First-principles data

Compound	Space group	Theory	Magnetic moment per atom [μB/atom]
TaFeRh6	P4/mmm	DFT (r2SCAN)	0.49
tetragonal Ni15Cu4Ga	P4/mmm, No. 123	DFT (r2SCAN)	0.40
tetragonal TaNi15Sb4	P4/mmm, No. 123	DFT (r2SCAN)	0.12
Y8Ru	P-62m	DFT (r2SCAN)	0.00
rhombohedral Li3PuSe3	R-3, No. 148	DFT (r2SCAN)	0.00
triclinic Fe5Ti3O12	P1, No. 1	r²SCAN+U	0.35
rhombohedral NbVCo6	R3m, No. 160	DFT (r2SCAN)	0.51
orthorhombic Li2Ti2(PO4)3	Pbcn, No. 60	r²SCAN+U	0.05